First-principles data

[diffusion Monte Carlo on cohesion (with LDA's fixed nodes)] Sr4N2IBr in R-3m: DMC atomization energy per atom = 3.79 eV/atom